DFT results

tetragonal RuPdGa2(110) in P4/mmm, 4.3-Å-thick slab by PET-MAD-S 1.6 (machine-learned potential) → specific surface energy 1.58 J m-2
trigonal Ag5Pb2O6 in P-31m, Cd substituting for Ag (3-fold site), substitution level 1/10 by r²SCAN → substitution energy -0.97 eV
trigonal ZrTi2N3 in P-3m1, Pb substituting for Zr, substitution level 1/8 by r²SCAN+rVV10 → near-Fermi-level density of states (DOS, window half-width ≈ 0.4 eV) 0.380 states/eV per atom
tetragonal In5P2As3(100) in I-4m2, 8.5-Å-thick slab by HSE06 → mean nearest-neighbour distance 2.577 Å, film thickness t from the outermost nuclear positions 7.130 Å, shortest interatomic distance d_min 2.520 Å
trigonal YSc4AlN6 in P3m1 by r²SCAN → cell volume per atom 11.4 Å³/atom
monoclinic Cs3KNiO4 in Cm by HSE06 → density 4.474 g/cm³, mean nearest-neighbour distance 2.269 Å, a 10.37 Å, cell length b 6.514 Å, length of lattice vector c 6.812 Å, conventional unit-cell parameter β 115.3 degrees
rhombohedral RbMoBr6 in R-3m by PBEsol → cell volume per atom 31.4 Å³/atom
orthorhombic Y2Sc2BiTe3 in Cmmm by LDA (VWN) → near-Fermi-level density of states (DOS, window half-width ≈ 0.4 eV) 0.691 states/eV per atom
tetragonal CdIn2GeN4 in I-42m, neutral Ar interstitial defect, calculated in a cell of 32 atoms by r²SCAN → largest displacement magnitude among host-lattice atoms 1.196 Å
monoclinic Cd2ZnSeTe2(010) in Cm, 8.8-Å-thick slab by HSE06 → specific surface energy 0.25 J m-2
orthorhombic Ta2W3Mo3 in Pmm2 by HSE03 → near-Fermi-level density of states (DOS, window half-width ≈ 0.4 eV) 0.395 states/eV per atom
monoclinic Hg2Zn8S2Te3Se5 in C2 by HSE06 (remark: doubtful: it includes the strain energy of another functional's geometry) → energy relative to the composition-weighted average of HgZn4SSe4 and HgZn4STe4 in their I-4m2 forms 12.86 meV atom⁻¹
tetragonal Mg4Ag5Bi(110) in P4/mmm, 9.5-Å-thick slab by HSE06 → calculated band gap 0.00 eV
O1-nickel dioxide in P-3m1, B substituting for O, substitution level 1/18 by PBEsol+DMFT → maximum dynamically screened moment of a d shell in the paramagnetic state 0.887 μ_B, largest instantaneous d-shell moment m_inst 1.412 μ_B
monoclinic K2ThAu2Te4(010) in C2/m, 9.1-Å-thick slab by r²SCAN → electron affinity (EA) 3.37 eV
tetragonal K2LiScCl6 in I4/m by r²SCAN+rVV10 → cell volume per atom 24.1 Å³/atom
Rb2Ni3S4 in Fmmm, neutral S-on-Ni antisite (site 2 of 2), 36-atom cell by PBEsol+DMFT → maximum dynamically screened moment of a d shell in the paramagnetic state 0.039 μ_B, largest instantaneous d-shell moment m_inst 0.958 μ_B
In3Al2P3Sb2 in R3m by HSE06 → calculated band gap 0.31 eV
tetragonal Fe2Ge(100) in I4/mmm, 7.6-Å-thick slab by HSE06 → net magnetic moment μ 1.95 μB per atom
Na3InCl6 in R-3, Br substituting for Cl, 1 in 18 by HSE06 → calculated maximum gap around the Fermi energy 4.692 eV, calculated energy gap between occupied and unoccupied states 4.692 eV
monoclinic Sc3AsTe3(010) in P21/m, 9.9-Å-thick slab by r²SCAN+SOC → calculated band gap 0.31 eV
hexagonal PuCoAl in P-62m by PBEsol (remark: doubtful) → a 6.589 Å, length of lattice vector c 3.945 Å
trigonal scandium(III) selenide (Sc2Se3) in P-3m1, 2D form, 3-layer by PET-OMAD-S+D3(BJ) (machine-learned potential) → cleavage energy 0.60 J m-2
tetragonal Hf2MoPd(110) in P4/mmm, 4.7-Å-thick slab by r²SCAN+SOC (remark: doubtful: it includes the strain energy of another functional's geometry) → specific surface energy 2.11 J m-2